Simulation summary

a-GeSe$_2$, one H2 molecule, at one supercell's bottleneck, with a closest H–Se contact of 2.49 Å and its centre 2.29 Å from the nearest atom of the empty host; r²SCAN+rVV10 (remark: a learned potential made the glass); length of the hop over the barrier: 4.5 Å; largest net move of an atom of the glass in the hop over the barrier: 0.3 Å; barrier of that single hop from its shallower side (at coarser settings): 0.26 eV; barrier of that single hop from its deeper side (at coarser settings): 0.33 eV
a-Al$_3$O$_3$N, one Kr atom, at one cell's bottleneck, in a ring of 6 Al, 3 N and 3 O atoms, centred 1.59 Å from the nearest atom of the undisturbed glass, closest contact Kr to Al 2.43 Å; r²SCAN+rVV10 (remark: a learned potential made the glass; bonds of the glass change; one of the path's saddles is unconfirmed, so the barrier may be too low; a lower path may be missing); length of the hop over the barrier: 2.0 Å; largest net move of an atom of the glass in the hop over the barrier: 1.7 Å; barrier of that single hop from its shallower side (at coarser settings): 0.36 eV; barrier of that single hop from its deeper side (at coarser settings): 1.90 eV
amorphous SiOCN with 11% H (modelled as Si40O40N18C10H14), one CO molecule, at one cell's bottleneck, in a ring of 8 Si, 2 C, 1 N and 5 O atoms, centred 1.94 Å from the nearest atom of the undisturbed glass, closest contact C to H 2.32 Å; r²SCAN+rVV10 (remark: the glass is a bond-switching model; for the intact gas, which may also react with the glass); length of the hop over the barrier: 4.9 Å; largest net move of an atom of the glass in the hop over the barrier: 0.5 Å; barrier of that single hop from its shallower side (at coarser settings): 0.33 eV; barrier of that single hop from its deeper side (at coarser settings): 1.07 eV
non-crystalline SiOₓ of composition x = 1.5 (Si$_{44}$O$_{66}$ cell), one triplet O2 molecule, at one cell's bottleneck, in a ring of 7 Si and 7 O atoms, centred 2.32 Å from the nearest atom of the undisturbed glass, closest contact O to O 2.50 Å; r²SCAN+rVV10 (remark: the glass is a bond-switching model; the search can miss sites where the gas takes an electron or reacts); length of the hop over the barrier: 5.1 Å; largest net move of an atom of the glass in the hop over the barrier: 0.4 Å; barrier of that single hop from its shallower side (at coarser settings): 0.57 eV; barrier of that single hop from its deeper side (at coarser settings): 0.58 eV
a-ZnSnO$_3$, one Ne atom, at one cell's bottleneck, in a ring of 4 Sn, 1 Zn and 5 O atoms, centred 1.63 Å from the nearest atom of the undisturbed glass, closest contact Ne to O 2.20 Å; r²SCAN+rVV10 (remark: a learned potential made the glass; the energy may include a settling of the glass); length of the hop over the barrier: 3.7 Å; largest net move of an atom of the glass in the hop over the barrier: 0.3 Å; barrier of that single hop from its shallower side (at coarser settings): 0.99 eV; barrier of that single hop from its deeper side (at coarser settings): 1.27 eV
a-As$_2$Se$_3$, one Ar atom, at one supercell's bottleneck, with a closest Ar–As contact of 2.95 Å and its centre 2.2 Å from the nearest atom of the empty host; r²SCAN+rVV10 (remark: a learned potential made the glass; the top is approximate, as no saddle converged); length of the hop over the barrier: 4.9 Å; largest net move of an atom of the glass in the hop over the barrier: 2.3 Å; barrier of that single hop from its shallower side (at coarser settings): 0.12 eV; barrier of that single hop from its deeper side (at coarser settings): 0.88 eV
amorphous WO3, one He atom, at one cell's bottleneck, centred 3.65 Å from the nearest atom of the undisturbed glass, closest contact He to O 3.64 Å; r²SCAN+rVV10 (remark: a learned potential made the glass; its cells are open ones, with large voids; the top is approximate, as no saddle converged); length of the hop over the barrier: 1.2 Å; largest net move of an atom of the glass in the hop over the barrier: 0.0 Å; barrier of that single hop from its shallower side (at coarser settings): 0.00 eV; barrier of that single hop from its deeper side (at coarser settings): 0.00 eV
a-GeSe, one H2 molecule, at one supercell's bottleneck, with a closest H–Se contact of 2.54 Å and its centre 2.11 Å from the nearest atom of the empty host; r²SCAN+rVV10 (remark: a learned potential made the glass); length of the hop over the barrier: 4.8 Å; largest net move of an atom of the glass in the hop over the barrier: 0.3 Å; barrier of that single hop from its shallower side (at coarser settings): 0.22 eV; barrier of that single hop from its deeper side (at coarser settings): 0.50 eV